First-principles data

Crystal & System & Theory & Remark & ΔE$_B$(O 1s, initial state) with respect to the pristine-film O average [eV] & O 1s BE shift (initial state only, same atom, defective minus pristine) [eV] \\
\hline
amorphous InGaZnO$_4$ cooled from the melt at 270 K/ps & O atom (bonded to 1 Ga and 2 Zn; to 1 In, 1 Ga and 1 Zn without the defect; 3.23 Å from the defect) at an O vacancy holding one H (charge -1; as H on metal; the missing O was bonded to 2 In and 2 Zn; nearest metals Zn at 1.7 Å, Zn at 1.9 Å, In at 2.7 Å, In at 2.7 Å and Ga at 3.2 Å) & DFT-r2SCAN & not checked against measurements; a learned potential made the glass; metals trap two of the electrons, and in HSE06 such forms are almost never as stable as charge +1; includes a lasting rearrangement of the glass; without the cell's charged background, about 0.2 eV higher per unit of positive charge; with the core hole its sign may differ & -0.68 & -0.05 \\